Computed values

[DFT-r2SCAN] cubic boron monoarsenide, Sb substituting for As, charge state q = 0: distance from Sb to B (the 4 nearest B) = 2.20 Å, stretching force constant between Sb and B (the 4 nearest B) = 9.8 eV/Å²
[DFT-PBEsol] zinc-blende boron monophosphide (space group F-43m), Sb substituting for P, charge state q = 0: distance from Sb to B (the 4 nearest B) = 2.16 Å, stretching force constant between Sb and B (the 4 nearest B) = 11.6 eV/Å²